Computed values

- Li3Ba2NbN4 (C2/c), (001) surface plane, slab thickness = 14.3 Å: hybrid DFT (HSE06) calculated smallest direct gap 2.365 eV
- PdZn5, (010)-oriented film, ≈12-Å-thick layer: OFR2 density of states within about 0.2 eV of the Fermi level 0.264 states/eV per atom